DFT results

formula  symmetry  method  remark  excess enthalpy over a mechanical mixture of P63/mmc BN and P63/mmc BP [meV per atom]
orthorhombic B₃P₂N  No. 63  r²SCANh  doubtful: it includes the strain energy of another functional's geometry  161.8